PBEsol predicts that a neutral Hf-on-Al antisite in HfFe4Al in F-43m (24-atom cell) has an average outward movement of the atoms coordinating the defect site of 0.028 angstrom and a largest displacement magnitude among host-lattice atoms of 0.054 angstrom. r2SCAN predicts that a neutral Te-on-Sc antisite (site 1 of 3) in Sc5AsTe5 in C2/m (33-atom cell) has an average outward movement of the atoms coordinating the defect site of 0.253 angstrom and a largest displacement magnitude among host-lattice atoms of 1.003 angstrom. r2SCAN gives the neutral v_Rh defect (next to 8 Rh and 4 Sn) in WRh6Sn in P4/mmm, No. 123 (simulation box of 32 atoms) an average outward movement of the atoms coordinating the defect site of -0.014 angstrom and a largest displacement magnitude among host-lattice atoms of 0.065 angstrom. r2SCAN predicts that a neutral Ga-on-Mg antisite (next to 8 Au) in Mg5Au6Ga in C2/m (24-atom cell) has an average outward movement of the atoms coordinating the defect site of -0.057 angstrom and a largest displacement magnitude among host-lattice atoms of 0.157 angstrom. r2SCAN gives the neutral Te_In defect in Ba2InTe4 in P2_1/m, No. 11 (simulation box of 28 atoms) an average outward movement of the atoms coordinating the defect site of 0.112 angstrom and a largest displacement magnitude among host-lattice atoms of 0.536 angstrom. r2SCAN gives the neutral v_Y defect in Y2ZrZn3 in P-3m1, No. 164 (simulation box of 36 atoms) (remark: doubtful: the result may have an error that comes from the set-up or the analysis) an average outward movement of the atoms coordinating the defect site of -0.259 angstrom. r2SCAN gives the neutral Ga_Zr defect (15-fold site) in Zr3GaO in Cmcm, No. 63 (simulation box of 30 atoms) (remark: doubtful: a label or description may not fit the structure that was computed) an average outward movement of the atoms coordinating the defect site of 0.282 angstrom. r2SCAN gives the neutral v_N defect in Ba2AuN2 in P-1, No. 2 (simulation box of 30 atoms) an average outward movement of the atoms coordinating the defect site of -0.612 angstrom and a largest displacement magnitude among host-lattice atoms of 0.612 angstrom. r2SCAN gives the neutral S_Cu defect in CuSn2S4 in Fd-3m, No. 227 (simulation box of 28 atoms) an average outward movement of the atoms coordinating the defect site of 0.141 angstrom and a largest displacement magnitude among host-lattice atoms of 0.753 angstrom. r2SCAN gives the neutral Te_Sc defect (13-fold site) in Sc6CoTe2 in P-62m, No. 189 (simulation box of 27 atoms) an average outward movement of the atoms coordinating the defect site of 0.116 angstrom and a largest displacement magnitude among host-lattice atoms of 0.581 angstrom. r2SCAN predicts that a neutral Lu vacancy in LuAl3C3 in P63/mmc (56-atom cell) has an average outward movement of the atoms coordinating the defect site of 0.109 angstrom and a largest displacement magnitude among host-lattice atoms of 0.291 angstrom. r2SCAN gives a neutral Fe-on-Pt antisite (next to 4 Fe and 8 Pt) in Fe4Pt5Ni4 in P-1 (26-atom cell) an average outward movement of the atoms coordinating the defect site of -0.026 angstrom and a largest displacement magnitude among host-lattice atoms of 0.042 angstrom. r2SCAN predicts that the neutral v_W defect (site 3 of 3) in ordered W0.75Mo0.25O2 in Cm, No. 8 (simulation box of 36 atoms) has an average outward movement of the atoms coordinating the defect site of 0.163 angstrom and a largest displacement magnitude among host-lattice atoms of 0.371 angstrom. r2SCAN predicts that the neutral W_Sc defect in Ra2ScWO6 in Fm-3m, No. 225 (simulation box of 40 atoms) has an average outward movement of the atoms coordinating the defect site of -0.047 angstrom and a largest displacement magnitude among host-lattice atoms of 0.047 angstrom. r2SCAN gives the neutral v_Cu defect (site 1 of 7) in AuCu14Zn in Amm2, No. 38 (simulation box of 48 atoms) an average outward movement of the atoms coordinating the defect site of -0.023 angstrom and a largest displacement magnitude among host-lattice atoms of 0.042 angstrom. r2SCAN predicts that the neutral v_Si defect (site 2 of 3) in ordered Ge1.5Si1.5C in Pmm2, No. 25 (simulation box of 32 atoms) has an average outward movement of the atoms coordinating the defect site of -0.344 angstrom and a largest displacement magnitude among host-lattice atoms of 0.460 angstrom. r2SCAN gives the neutral v_Rb defect (8-fold site) in Rb3PtO4 in I4/mmm, No. 139 (simulation box of 32 atoms) an average outward movement of the atoms coordinating the defect site of 0.157 angstrom and a largest displacement magnitude among host-lattice atoms of 0.226 angstrom. r2SCAN gives the neutral v_Ti defect (site 3 of 3) in Zr2Ti3NbN6 in Pm, No. 6 (simulation box of 24 atoms) an average outward movement of the atoms coordinating the defect site of 0.106 angstrom and a largest displacement magnitude among host-lattice atoms of 0.142 angstrom. r2SCAN gives the neutral v_Ba defect in Ba2Pd6BSb in C2/m, No. 12 (simulation box of 30 atoms) an average outward movement of the atoms coordinating the defect site of -0.140 angstrom and a largest displacement magnitude among host-lattice atoms of 0.395 angstrom. r2SCAN gives a neutral O vacancy in AcScO3 in R-3c (40-atom cell) an average outward movement of the atoms coordinating the defect site of -0.004 angstrom and a largest displacement magnitude among host-lattice atoms of 0.270 angstrom. r2SCAN+D3(BJ) gives a neutral S vacancy (site 2 of 3) in Mo3S3Se2Te in P1 (36-atom cell) an average outward movement of the atoms coordinating the defect site of -0.011 angstrom and a largest displacement magnitude among host-lattice atoms of 0.088 angstrom. r2SCAN gives a neutral Ta vacancy (site 2 of 2) in Ta3Nb5 in P4/mmm (32-atom cell) an average outward movement of the atoms coordinating the defect site of -0.058 angstrom and a largest displacement magnitude among host-lattice atoms of 0.087 angstrom. r2SCAN predicts that a neutral As-on-Al antisite (next to 2 As and 2 Sb) in In4Al4As3Sb5 in Fmm2 (32-atom cell) has an average outward movement of the atoms coordinating the defect site of 0.113 angstrom and a largest displacement magnitude among host-lattice atoms of 0.170 angstrom. r2SCAN gives the neutral v_O defect (next to 1 Ge, 1 Hf and 1 Sn) in HfSn2GeO8 in Immm, No. 71 (simulation box of 24 atoms) an average outward movement of the atoms coordinating the defect site of -0.141 angstrom and a largest displacement magnitude among host-lattice atoms of 0.712 angstrom.